DFT results

At the r2SCAN level, MgCo₄Ga₁₁ (space group P2/m) shows a reflectance at a wavelength of 450 nm of 50 %, a reflectance at a wavelength of 550 nm of 49 %, a reflectance at a wavelength of 633 nm of 48 % and a reflectance at a wavelength of 650 nm of 48 %.

According to r2SCAN, NbRhZn (space group Imm2) has a reflectance at a wavelength of 450 nm of 48 %, a reflectance at a wavelength of 550 nm of 50 %, a reflectance at a wavelength of 633 nm of 53 % and a reflectance at a wavelength of 650 nm of 53 %.

According to r2SCAN, Ca₂PdSn₈ (space group P4/mmm) has a reflectance at a wavelength of 450 nm of 72 %, a reflectance at a wavelength of 550 nm of 78 %, a reflectance at a wavelength of 633 nm of 78 % and a reflectance at a wavelength of 650 nm of 78 %.

At the r2SCAN level, BaCu₃ (space group Pmmn) shows a reflectance at a wavelength of 450 nm of 48 %, a reflectance at a wavelength of 550 nm of 57 %, a reflectance at a wavelength of 633 nm of 66 % and a reflectance at a wavelength of 650 nm of 66 %.

According to r2SCAN, Mg4Ag3Al (space group P4/mmm) has a reflectance at a wavelength of 450 nm of 81 %, a reflectance at a wavelength of 550 nm of 85 %, a reflectance at a wavelength of 633 nm of 83 % and a reflectance at a wavelength of 650 nm of 82 %.

At the r2SCAN level, SrAuGe3 (space group I4mm) shows a reflectance at a wavelength of 450 nm of 54 %, a reflectance at a wavelength of 550 nm of 53 %, a reflectance at a wavelength of 633 nm of 54 % and a reflectance at a wavelength of 650 nm of 55 %.

At the r2SCAN level, ScZnGaGe (space group Pmmm) shows a reflectance at a wavelength of 450 nm of 65 %, a reflectance at a wavelength of 550 nm of 66 %, a reflectance at a wavelength of 633 nm of 67 % and a reflectance at a wavelength of 650 nm of 67 %.

According to r2SCAN, Sc4AgGa3 (space group P4/mmm) has a reflectance at a wavelength of 450 nm of 48 %, a reflectance at a wavelength of 550 nm of 53 %, a reflectance at a wavelength of 633 nm of 56 % and a reflectance at a wavelength of 650 nm of 57 %.

At the r2SCAN level, Zr₄GaC₂Bi (space group P6̄m2) shows a reflectance at a wavelength of 450 nm of 40 %, a reflectance at a wavelength of 550 nm of 51 %, a reflectance at a wavelength of 633 nm of 52 % and a reflectance at a wavelength of 650 nm of 54 %.

At the r2SCAN level, Ca₂Au₄Zn₅ (space group Fmmm) shows a reflectance at a wavelength of 450 nm of 59 %, a reflectance at a wavelength of 550 nm of 60 %, a reflectance at a wavelength of 633 nm of 62 % and a reflectance at a wavelength of 650 nm of 63 %.

According to r2SCAN+rVV10, CaLaTeSe (space group R3m) has a reflectance at a wavelength of 450 nm of 19 %, a reflectance at a wavelength of 550 nm of 14 %, a reflectance at a wavelength of 633 nm of 15 % and a reflectance at a wavelength of 650 nm of 16 %.

According to r2SCAN+rVV10, Ba2ScTaSe6 (space group R-3m) has a reflectance at a wavelength of 450 nm of 24 %, a reflectance at a wavelength of 550 nm of 32 %, a reflectance at a wavelength of 633 nm of 33 % and a reflectance at a wavelength of 650 nm of 33 %.

According to r2SCAN, La₂IrPt₃Sn₄ (space group P4̄m2) has a reflectance at a wavelength of 450 nm of 40 %, a reflectance at a wavelength of 550 nm of 50 %, a reflectance at a wavelength of 633 nm of 49 % and a reflectance at a wavelength of 650 nm of 51 %.

At the r2SCAN level, Ca₂Ni₂Ge₃ (space group Cmcm) shows a reflectance at a wavelength of 450 nm of 41 %, a reflectance at a wavelength of 550 nm of 40 %, a reflectance at a wavelength of 633 nm of 42 % and a reflectance at a wavelength of 650 nm of 42 %.

According to r2SCAN+rVV10, BaCa₂LaTe₄ (space group P2/m) has a reflectance at a wavelength of 450 nm of 26 %, a reflectance at a wavelength of 550 nm of 18 %, a reflectance at a wavelength of 633 nm of 15 % and a reflectance at a wavelength of 650 nm of 14 %.

According to r2SCAN+rVV10, La4AuSeS2 (space group P2/m) has a reflectance at a wavelength of 450 nm of 16 %, a reflectance at a wavelength of 550 nm of 27 %, a reflectance at a wavelength of 633 nm of 54 % and a reflectance at a wavelength of 650 nm of 56 %.

At the r2SCAN level, Ti₃CTe (space group Cmcm) shows a reflectance at a wavelength of 450 nm of 43 %, a reflectance at a wavelength of 550 nm of 46 %, a reflectance at a wavelength of 633 nm of 51 % and a reflectance at a wavelength of 650 nm of 52 %.

According to r2SCAN, Ti₃TaIr₁₂ (space group P4/mmm) has a reflectance at a wavelength of 450 nm of 64 %, a reflectance at a wavelength of 550 nm of 60 %, a reflectance at a wavelength of 633 nm of 57 % and a reflectance at a wavelength of 650 nm of 55 %.

According to r2SCAN, elemental rubidium (space group Fm3̄m) has a reflectance at a wavelength of 450 nm of 67 %, a reflectance at a wavelength of 550 nm of 78 %, a reflectance at a wavelength of 633 nm of 86 % and a reflectance at a wavelength of 650 nm of 87 %.

At the r2SCAN level, CeZrTaN₃ (space group P2₁/m) shows a reflectance at a wavelength of 450 nm of 35 %, a reflectance at a wavelength of 550 nm of 42 %, a reflectance at a wavelength of 633 nm of 45 % and a reflectance at a wavelength of 650 nm of 45 %.

At the r2SCAN level, ScCuAuGa (space group F4̄3m) shows a reflectance at a wavelength of 450 nm of 46 %, a reflectance at a wavelength of 550 nm of 60 %, a reflectance at a wavelength of 633 nm of 69 % and a reflectance at a wavelength of 650 nm of 68 %.

According to r2SCAN+rVV10, La₃BiN (space group P6₃/mmc) has a reflectance at a wavelength of 450 nm of 34 %, a reflectance at a wavelength of 550 nm of 31 %, a reflectance at a wavelength of 633 nm of 32 % and a reflectance at a wavelength of 650 nm of 33 %.

At the r2SCAN+U level, CuPdRh2O6 (space group Cmmm) shows a reflectance at a wavelength of 450 nm of 35 %, a reflectance at a wavelength of 550 nm of 30 %, a reflectance at a wavelength of 633 nm of 31 % and a reflectance at a wavelength of 650 nm of 30 %.

According to r2SCAN, CuAgIn4 (space group I4/mcm) has a reflectance at a wavelength of 450 nm of 80 %, a reflectance at a wavelength of 550 nm of 81 %, a reflectance at a wavelength of 633 nm of 80 % and a reflectance at a wavelength of 650 nm of 79 %.